compound  case  functional  length of its F-Ti bond to the surface (before the kick) [Å]  Bader charge of the kicked F (before the kick) [e]  mean Bader charge of the Ti bonded to it (before the kick) [e]
initially adsorbate-free TiN(100) slab with F added at an areal density of 1.4 nm⁻²  recoil ejection of F from the surface, topmost F, bonded to 1 surface Ti atom, initial velocity along the outward normal, 0.71 nm² supercell, T = 0 K  r2SCAN  1.83  -0.69  1.99